Computed values

1. MgCaBa [I4mm, #107]: PBEsol+SOC electronic density of states near the Fermi level (within about 0.2 eV) 1.082 states/eV per atom, Fermi-surface average of v<sub>F</sub> 3.194 10⁵ m/s